Simulation summary

According to Boltzmann transport at a constant relaxation time (r²SCAN's bands fitted to HSE06's, with spin-orbit coupling), tungsten disilicide (No. 180) has a constant-relaxation-time thermoelectric power for 10²⁰ electrons/cm³ at 600 K of -154 uV/K, a hole m*$_{cond}$ at p = 10²⁰ cm⁻³ and 600 K of 0.72 m_0, a thermopower at 600 K for hole doping of 10²⁰ cm⁻³ within the constant scattering time approximation of 228 uV/K, an n-type power factor anisotropy at 600 K (best-axis peak over worst-axis value at the same doping) of 56.4, a ratio of the maximum p-type power factor along the best axis to the worst-axis power factor at the same carrier concentration and 600 K of 1.8 and an n-type N$_v$*K* at 600 K and a carrier density of 10²⁰ cm⁻³ of 2.9.